First-principles data

hexagonal HfSiC2 (#186), on the lattice of TiSiC2 by GGA-PBEsol (remark: doubtful) → static permittivity 20.8
TlBi2 (P6/mmm) by GGA-PBE → volume 32.6 Å³/atom
Cs4As3Cl3 (Cm), +1% biaxial strain in the (001) plane by GGA-PBEsol → energy relative to the unstrained cell 0.183 meV/atom, mean in-plane stress, positive in tension 0.116 GPa
Ba6PtSnO2 (P4/mmm) by SevenNet-0 (machine-learned potential) (remark: without LO-TO splitting) → top optical phonon 280 cm-1
rhombohedral GeSi6C7 (#160), on the lattice of SnSi6C7 by GGA-PBE → hole mass (harmonic mean over directions) 0.633 m_e
tetragonal TiSi5N8 (#82), at 6 GPa by GFN1-xTB (tight binding) → mean electron mass 3.64 m_e
Hf2ZrNb2N5 (I4mm), +1.6% biaxial strain in the (100) plane by GGA-PBE (remark: doubtful) → energy relative to the unstrained cell 9.130 meV/atom
hexagonal Sr2Co5Cd5 (#187) by AM05 (remark: doubtful) → density of states within about 0.4 eV of the Fermi level 1.031 states/eV per atom
orthorhombic CaCO3 (#62) by GGA-PBE → calculated band gap 4.71 eV
Co3NiCu3In (P-6m2) by PET-OMat-S (machine-learned potential) → bulk modulus 146 GPa
monoclinic TaNbO5 (#11), at 4 GPa by GGA-PBEsol → longest distance from Nb to its first shell of neighbours 2.179 Å, change in volume -1.970 %
orthorhombic Co5Rh (#25) by MACE-MPA-0 (machine-learned potential) → volume 11.6 Å³/atom